Simulation summary

DFT (LDA) predicts that monoclinic ordered In₀.₂₅Ga₀.₅Al₀.₂₅Sb (space group Cm, monoclinic) has a formation energy of -0.10 eV/atom.
DFT (LDA) predicts that tetragonal Ba₃Hf₂Te₇ (space group I4/mmm, tetragonal) (remark: doubtful: it includes the strain energy of another functional's geometry) has a formation energy of -1.24 eV/atom.
DFT-PBEsol gives tetragonal Ba₂MnFeO₆ (space group P4/mmm, tetragonal) a formation energy of -2.16 eV/atom.
DFT-r2SCAN gives hexagonal Ba₃PBi (space group P6̄m2, hexagonal) a formation energy of -0.97 eV/atom.
DFT (LDA) predicts that trigonal CuMnSe₂ (space group P3m1, trigonal) (remark: doubtful: it includes the strain energy of another functional's geometry) has a formation energy of -0.02 eV/atom.
DFT-PBE predicts that tetragonal Ca₂ScNbO₆ (space group P4/mmm, tetragonal) (remark: doubtful: it includes the strain energy of another functional's geometry) has a formation energy of -2.98 eV/atom.
DFT-PBEsol gives Li4NiF7 (space group F-43m) a formation energy of -2.41 eV/atom.
DFT-PBE gives hexagonal SmYFe₈B₂ (space group P6/mmm, hexagonal) a formation energy of -0.21 eV/atom.
DFT-PBE predicts that Rb4STe (space group R-3m) has a formation energy of -1.00 eV/atom.
PBE+D3(BJ) gives trigonal NbSnS₃Se (space group P3m1, trigonal) a formation energy of -0.72 eV/atom.
DFT-PBEsol gives rhombohedral ordered HgSe₀.₂₅Te₀.₇₅ (space group R3m, rhombohedral) a formation energy of -0.15 eV/atom.
DFT (LDA) gives TiBiFe2O6 (space group R3) (remark: not the ground state; doubtful: it includes the strain energy of another functional's geometry) a formation energy of -1.91 eV/atom.